## orthorhombic Ca2BN2H (100) (space group Pnma, No. 62), top layer Ca, then H
r²SCAN results
outer atoms move out from slab middle (Ca): -0.25 Å

## monoclinic NiCaSi2O6 (110) (space group C2/c, No. 15), top layer O (out of SiO2), then SiO (out of SiO2) and O
r²SCAN+U results
outer atoms move out from slab middle (O): -0.39 Å

## orthorhombic AlYC (021) (space group Cmcm, No. 63), top layer Y, then AlC
r²SCAN+rVV10 results
outer atoms move out from slab middle (Y): -0.07 Å

## trigonal Pt2MgCaSi2 (0001) (space group P-3m1, No. 164), top layer a half-occupied layer of Ca, then PtSi
r²SCAN results
outer atoms move out from slab middle (Ca): -0.39 Å

## monoclinic AuY6S5 (001) (space group C2/m, No. 12), top layer a half-occupied layer of AuS2, then 3 Y
r²SCAN results
outer atoms move out from slab middle (S): -0.18 Å
outer atoms move out from slab middle (Au): 0.06 Å

## tetragonal ordered ZnSe0.2S0.8 (100) (space group I-4m2, No. 119), top layer Zn5SeS4, then Zn5SeS4
r²SCAN results
outer atoms move out from slab middle (S): 0.09 Å
outer atoms move out from slab middle (Se): 0.28 Å

## Sc5Te3 (space group P63/mcm), (0001) surface, ending in half a plane of Sc over Sc3Te3
r²SCAN results
outer atoms move out from slab middle (Sc): -0.04 Å

## orthorhombic GdPS (001) (space group Pnma, No. 62), top layer S, then S and Gd
r²SCAN results
outer atoms move out from slab middle (S): 0.05 Å

## LaInF6 (space group Fm-3m), (100) surface, ending in F over LaInF4
r²SCAN results
outer atoms move out from slab middle (F): -0.05 Å

## monoclinic La6As5Se (131) (space group C2/m, No. 12), top layer La6As5Se, then La6As5Se
r²SCAN+rVV10 results
outer atoms move out from slab middle (La): -0.10 Å
outer atoms move out from slab middle (As): 0.00 Å
outer atoms move out from slab middle (Se): 0.04 Å

## tetragonal Ir2BaB2 (103) (space group I4/mmm, No. 139), top layer a half-occupied layer of Ba, then B
r²SCAN results
outer atoms move out from slab middle (Ba): 0.10 Å

## monoclinic LaGeS3 (001) (space group P2_1/c, No. 14), top layer S, then GeS
r²SCAN results
outer atoms move out from slab middle (S): -0.07 Å